antiperovskite Sr3SnO (Pm-3m), K substituting for Sr, 1 in 21 by HSE06 -> calculated HOMO-LUMO gap 0.000 eV